{"compound": "ZrTa2W3C6", "space_group": "Cm", "system": "-1.6% uniaxial strain along [010]", "method": "GGA-PBE", "cell length a [Å]": 16.49, "unit cell dimension b [Å]": 3.096, "lattice parameter c [Å]": 5.501, "mass per unit volume [g/cc]": 13.47, "average nearest-neighbor distance [Å]": 2.170, "shortest C–X distance (X in the first shell) [Å]": 2.094}
{"compound": "KBiHf2O6", "space_group": "Amm2", "system": "at 5 GPa", "method": "GGA-PBEsol", "cell length a [Å]": 8.156, "unit cell dimension b [Å]": 5.697, "lattice parameter c [Å]": 5.808, "mass per unit volume [g/cc]": 8.628, "average nearest-neighbor distance [Å]": 2.113, "shortest Hf–X distance (X in the first shell) [Å]": 1.996}